Computed values

At the DFT-HSE06 level, monoclinic TiSiCO6 in P2 shows a theoretical band gap E_g of 5.4 eV. At the PET-OMAD-S (machine-learned potential) level, InGa2Al2P5 in Imm2 shows a formation energy per atom of -0.4 eV/atom. At the PET-OMat-S+D3(BJ) (machine-learned potential) level, SnGe5N8 in Pm shows a formation energy per atom of -0.1 eV/atom. At the SevenNet-l3i5 (machine-learned potential) level, Co3Ni3Sn4S4 in Cm shows a formation energy per atom of -0.4 eV/atom.